Computed values

Q: What does PBEsol give for InPd6Gd2 [No. 164] (remark: doubtful)?
A: The density of states within about 0.2 eV of the Fermi level is 0.387 states/eV per atom.

Q: What does HSE06 give for B2 PtTi?
A: The density of states within about 0.2 eV of the Fermi level is 0.887 states/eV per atom and the mean Fermi velocity is 5.398 10⁵ m/s.

Task: estimate the OFR2 result for In2AlNAs2 [P-3m1].
Answer: density of states within about 0.2 eV of the Fermi level 0.342 states/eV per atom

Q: What does PBEsol give for Al2CuNi [No. 123]?
A: The density of states within about 0.2 eV of the Fermi level is 0.217 states/eV per atom, the mean Fermi velocity is 9.116 10⁵ m/s, the shear modulus (Hill average) is 70.39 GPa, the Young's modulus (Hill average) is 182.9 GPa, the elastic constant C11 is 202.4 GPa and the elastic constant C12 is 127.3 GPa.

Q: What does revTPSS give for CrZr3Se6 [No. 148]?
A: The density of states within about 0.2 eV of the Fermi level is 0.451 states/eV per atom, the spin polarisation near the Fermi level is 2.15 % and the largest spin moment on one atom is 3.535 μB.

Q: What does r2SCAN give for SnFe7 [No. 139]?
A: The density of states within about 0.2 eV of the Fermi level is 0.511 states/eV per atom, the spin polarisation near the Fermi level is -32.10 % and the largest spin moment on one atom is 2.676 μB.

Task: estimate the r2SCAN result for Zr6C3N [No. 5].
Answer: density of states within about 0.2 eV of the Fermi level 0.438 states/eV per atom

Q: What does HSE06 give for SnInMgSb [No. 99] (+0.75% [001] uniaxial strain) (remark: doubtful)?
A: The density of states within about 0.2 eV of the Fermi level is 0.405 states/eV per atom and the mean Fermi velocity is 9.504 10⁵ m/s.

Q: What does OFR2 give for V2UO6 [No. 12] (remark: doubtful)?
A: The density of states within about 0.2 eV of the Fermi level is 0.573 states/eV per atom and the spin polarisation near the Fermi level is 100 %.

Q: What does vdW-DF-cx give for SnPdAgAu [No. 40]?
A: The density of states within about 0.2 eV of the Fermi level is 0.388 states/eV per atom.

Task: estimate the vdW-DF2 result for AlRhCa2O6 [No. 12].
Answer: density of states within about 0.2 eV of the Fermi level 0.574 states/eV per atom, spin polarisation near the Fermi level -12.53 % and largest spin moment on one atom 0.527 μB

Task: estimate the PBEsol result for Cu2Ag2Ni3 [No. 12].
Answer: density of states within about 0.2 eV of the Fermi level 1.037 states/eV per atom, spin polarisation near the Fermi level -9.96 %, shear modulus (Hill average) 56.39 GPa, Young's modulus (Hill average) 152.5 GPa, largest spin moment on one atom 0.051 μB and Poisson's ratio (Hill average) 0.352